## sphalerite-type ZnS(110) carrying one H2S per surface Zn atom, one in three dissociated to SH and H, reaction S-H* + ZnEt2 → S-ZnEt* + C2H6 (first ligand exchange), 1.22 nm² cell
r2SCAN+rVV10 results
remark: the reference surface relaxed to a lower form
R(H-C) in the transition-state geometry, new bond: 1.66 Å
R(Zn-S) in the transition-state geometry, new bond: 3.10 Å
transition-state interatomic distance of the S–H bond broken in the reaction: 1.55 Å
transition-state interatomic distance of the Zn–C bond broken in the reaction: 2.05 Å
lower bound on ν_imag at the transition state: 542 cm^-1

## (101) surface of α-cristobalite SiO2 with 4.9 Q³ silanols per nm², reaction B-O-H* + InMe3 → B-O-InMe2* + CH4 (next cycle's ligand exchange; following O-H* + BCl3 → O-BCl2* + HCl and then O-BCl2* + H2O → O-BCl(OH)* + HCl and then O-BCl(OH)* + H2O → O-B(OH)2* + HCl; the grafted B is bonded to one O of the surface), 1.63 nm² cell
r2SCAN+rVV10 results
saddle-point distance R(H···C) of the bond formed in the reaction: 1.41 Å
saddle-point distance R(In···O) of the bond formed in the reaction: 3.09 Å
saddle-point distance R(O···H) of the bond broken in the reaction: 1.23 Å
saddle-point distance R(In···C) of the bond broken in the reaction: 2.39 Å
lower bound on the magnitude of the TS imaginary frequency: 1077 cm^-1

## InP (110) surface, otherwise clean, reaction H2(g) + CH3* → H* + CH4(g) (exchange with a surface group; the molecule's H atom bonds to the surface group's C atom, and the rest of the molecule stays on the surface) at a surface In atom, a neighbouring P bears H, 1.47 nm² cell
r2SCAN+rVV10 results
R(H-C) in the transition-state geometry, new bond: 1.47 Å
transition-state interatomic distance of the H–H bond broken in the reaction: 0.99 Å
transition-state interatomic distance of the In–C bond broken in the reaction: 2.38 Å
lower bound on ν_imag at the transition state: 1089 cm^-1

## otherwise clean In0.25Ga0.75N(10-10), reaction NH3(g) + CH3* → NH2* + CH4(g) (exchange with a surface group; the molecule's H atom bonds to the surface group's C atom, and the rest of the molecule stays on the surface) at a surface Ga atom, a neighbouring N bears H, 1.39 nm² cell
r2SCAN+rVV10 results
remark: one random arrangement of the alloy; the saddle covers only a later part of the step
R(H-C) in the transition-state geometry, new bond: 1.34 Å
transition-state interatomic distance of the N–H bond broken in the reaction: 1.44 Å
transition-state interatomic distance of the Ga–C bond broken in the reaction: 3.93 Å
lower bound on ν_imag at the transition state: 1160 cm^-1

## hydrogen-passivated Si(100)-2×1 surface with one H bonded to each dimer Si atom, reaction Si-H* + Al2Me6 → Si-Al2Me5* + CH4 (ligand exchange on a hydrogen-ended surface), 1.18 nm² cell
r2SCAN+rVV10 results
saddle-point distance R(H···C) of the bond formed in the reaction: 1.36 Å
saddle-point distance R(Al···Si) of the bond formed in the reaction: 3.04 Å
saddle-point distance R(Si···H) of the bond broken in the reaction: 1.99 Å
saddle-point distance R(Al···C) of the bond broken in the reaction: 2.15 Å
lower bound on the magnitude of the TS imaginary frequency: 978 cm^-1